Calculated properties

RuCp2 adsorbed on bare rutile GeO2(110), intact molecule, surface coverage 0.93 nm^-2 by ωB97M-V//r2SCAN+rVV10 (remark: not checked against measurements; depends on the slab's thickness) → adsorbate binding energy Eb (more negative = stronger binding) -1.07 eV
SiMe3(NHSiMe3) adsorbed on bare GaN(10-10), intact molecule, surface coverage 0.55 nm^-2 by rev-vdW-DF2//r2SCAN+rVV10 (remark: not checked against measurements; at best metastable, as a reacted form is lower in r2SCAN+rVV10) → adsorbate binding energy Eb (more negative = stronger binding) -1.34 eV
Al(CH3)3 on the Al/Sc-terminated (111) facet of Al3Sc after preadsorption of 3.0 Cp rings per nm², lateral cell area: 2.03 nm² by optB88-vdW//rev-vdW-DF2 (remark: the same calculation in rev-vdW-DF2 missed its lab check on clean surfaces; the surface itself rearranges; may include a further rebuilding of the surface) → adsorption energy ΔE_ads (exothermic negative) -0.70 eV
WCl5 adsorption on clean P4_2/mnm TiO2(110), intact molecule, surface coverage 0.87 nm^-2 by HSE06-D3//r2SCAN+rVV10 (remark: not checked against measurements; the program warned about an electronic state; the gap nearly closes, so it's sensitive to the cell and method; depends on the slab's thickness; at best metastable, as a reacted form is lower in r2SCAN+rVV10) → adsorbate binding energy Eb (more negative = stronger binding) -1.27 eV
H2 adsorbed at 13.9 N nm⁻² precoverage on the Al-terminated γ-TiAl(110) surface, lateral cell area: 1.37 nm² by optB88-vdW//rev-vdW-DF2 (remark: the same calculation in rev-vdW-DF2 missed its lab check on clean surfaces; the surface itself rearranges; the layer rearranges into a lower form than its reference; an adsorbed state may be short-lived; the layer has a lower arrangement that the search missed; may include a further rebuilding of the surface) → adsorption energy ΔE_ads (exothermic negative) -0.22 eV, ΔΔE_ads vs. clean surface (positive = weaker binding) -0.16 eV
adsorbed I atom on Si-terminated tetragonal MoSi2(112) in the presence of preadsorbed F (14.5 atoms nm⁻²), lateral cell area: 1.24 nm² by optB88-vdW//rev-vdW-DF2 (remark: the same calculation in rev-vdW-DF2 missed its lab check on clean surfaces; the surface itself rearranges; the layer rearranges into a higher form than its reference, and a lower one may exist; the layer has a lower arrangement that the search missed; may include a further rebuilding of the surface) → adsorption energy ΔE_ads (exothermic negative) -1.98 eV, ΔΔE_ads vs. clean surface (positive = weaker binding) 0.75 eV
InMe3 adsorbed on AlN(10-10), with one NH2 on each top Al and one H on each top N, coverage 1.08 per nm², intact by ωB97M-V//r2SCAN+rVV10 (remark: not checked against measurements) → adsorbate binding energy Eb (more negative = stronger binding) -1.07 eV
Rh(EtCp)(cod) adsorbed on Rh(211) precovered with 7.9 O per nm², 1.78 nm² cell, cod: 1,5-cyclooctadiene by rev-vdW-DF2 (remark: this method missed its lab check on clean surfaces) → adsorption energy ΔE_ads (exothermic negative) -1.55 eV
CO on clean ZrN(100), intact molecule, surface coverage 0.73 nm^-2 by rev-vdW-DF2 (remark: the same calculation in r2SCAN+rVV10 missed its lab check; the program warned about an electronic state) → adsorbate binding energy Eb (more negative = stronger binding) -1.06 eV
MgCp2 adsorbed on hydroxylated monoclinic HfO2(001), with 7.6 bridging OH per nm², intact molecule, surface coverage 0.95 nm^-2 by rev-vdW-DF2//r2SCAN+rVV10 (remark: not checked against measurements; partly dissociated, with a bond stretched by over 18%) → adsorbate binding energy Eb (more negative = stronger binding) -0.97 eV
N2 on NH/Mo(321) at a precoverage of 12.6 NH/nm², lateral cell area: 1.11 nm² by optB88-vdW//rev-vdW-DF2 (remark: the same calculation in rev-vdW-DF2 missed its lab check on clean surfaces) → adsorption energy ΔE_ads (exothermic negative) -0.71 eV, ΔΔE_ads vs. clean surface (positive = weaker binding) 1.08 eV
CF2 on clean TiC(100), intact molecule, surface coverage 0.82 nm^-2 by rev-vdW-DF2 (remark: the same calculation in r2SCAN+rVV10 missed its lab check) → adsorbate binding energy Eb (more negative = stronger binding) -2.39 eV
SiHCl3 adsorbed on Ru/Si-terminated CsCl-type RuSi(110) precovered with 6.2 CO per nm², lateral cell area: 0.97 nm² by rev-vdW-DF2 (remark: this method missed its lab check on clean surfaces) → adsorption energy ΔE_ads (exothermic negative) -0.48 eV
Al(N(CH3)2)Br2 on an Al-terminated D0₂₃-ZrAl3(110) slab by optB88-vdW//rev-vdW-DF2 (remark: the same calculation in rev-vdW-DF2 missed its lab check) → adsorption energy ΔE_ads (exothermic negative) -2.77 eV, formation energy E_f with respect to solid aluminum and gaseous HBr, CH4, NH3 and H2 -3.58 eV
W(CO)6 adsorbed on H-terminated Si(110), with one H on each top Si atom, intact molecule, surface coverage 0.80 nm^-2 by ωB97M-V//r2SCAN+rVV10 (remark: not checked against measurements) → adsorbate binding energy Eb (more negative = stronger binding) -0.40 eV
Si2Cl6 on CoSi(100), Co/Si-terminated, precovered with EtCp at 1.9 nm⁻², lateral cell area: 1.56 nm² by RPBE//rev-vdW-DF2 (remark: the same calculation in rev-vdW-DF2 missed its lab check on clean surfaces) → adsorption energy ΔE_ads (exothermic negative) 0.66 eV